Calculated properties

r2SCAN+rVV10 predicts that bulk wz-Al0.67Sc0.33N (ordered alloy with zigzag chains of the rarer cation, at +1% biaxial strain in its (0001) plane) (remark: not checked against measurements) has a spontaneous polarization normal to (0001) (counted from the layered hexagonal structure) of 98.9 μC/cm².